Formula; Symmetry; Theory; Elastic constant C33 [GPa]; Elastic constant C44 [GPa]; Poisson's ratio (Hill average); Longitudinal speed of sound in a polycrystal [km/s]; Transverse speed of sound in a polycrystal [km/s]; Elastic Debye temperature [K]
CoGe₄; P3₁21; r2SCAN; 217.8; 63.85; 0.241; 5.111; 2.985; 389.8
ScTi2InN; P4/mmm; PBEsol; 249.3; 80.62; 0.282; 6.481; 3.573; 478.3
hexagonal LiO; P63/mmc; PBEsol+D3(BJ); 187.1; 45.91; 0.218; 8.248; 4.953; 817.3
HfZrPd₁₂In₂; I4/mmm; PBEsol; 243.1; 98.48; 0.323; 4.889; 2.502; 333.9